orthorhombic ordered WSe$_{0.5}$Te$_{1.5}$ (space group Imm2, no. 44), Imm2 atomic arrangement with 29% mixed pairs | rev-vdW-DF2 | energy relative to the Imm2 ordering with 36% unlike pairs -2.465 meV/atom
Ta$_{3}$MoSe$_{8}$, 2D form | DFT (r2SCAN) | DOS within ~0.2 eV of E$_{F}$ 0.216 states/eV per atom
LiAlF4 (space group R-3m) | DFT (LDA) (remark: doubtful: it includes the strain energy of another functional's geometry) | formation energy per atom -3.30 eV/atom
monoclinic ordered PtS$_{0.25}$SeTe$_{0.75}$ (space group Cm, no. 8), +1.2% (001) biaxial strain | r2SCAN+D3(BJ) | a-axis length 22.27 angstrom | lattice constant b 3.876 angstrom | c 6.563 angstrom | crystallographic density D$_{x}$ 9.248 g/cc | mean nearest-neighbor separation 2.539 angstrom | d$_{min}$(Pt–first shell) 2.440 angstrom
orthorhombic HfZrTiN$_{3}$ (space group Imm2, no. 44), -0.75% (001) biaxial strain | PET-MAD-S 1.6 (machine-learned potential) | strain-induced change in total energy 1.778 meV/atom | ⟨σ$_{∥}$⟩ (tension positive) -3.416 GPa
γ-CuTi-type TiAg, -0.8% (110) biaxial strain | DFT (r2SCAN) | strain component in the direction normal to (110) 1.012 %
OsAl2 (space group I4/mmm), -1.6% biaxial strain in the (001) plane | DFT (r2SCAN) (remark: without LO-TO splitting) | ω$_{max}$(Γ) 475 cm^-1
monoclinic ordered CoGe$_{0.5}$Si$_{0.5}$ (space group P2$_{1}$, no. 4) | DFT (PBEsol) | d$_{min}$(Si–first shell) 2.305 angstrom | largest Si–ligand distance in the first coordination shell 2.804 angstrom